DFT results

| compound | space group | system | theory | remark | ²⁷Al isotropic hyperfine coupling constant [MHz] | ²⁷Al anisotropic hyperfine constant b (A∥ = a + 2b) [MHz] |
|---|---|---|---|---|---|---|
| wurtzite AlN | P63mc | vacancy of Al, charge -1, spin 1, about Cs symmetry, nucleus: Al with 4 N at 1.87 to 1.89 Å, 1.87 Å from the atom with the most spin, mean of 2 alike | DD-PBE0 on HSE06 geometries | the isotropic part lacks core polarization | -14.2 | 0.58 |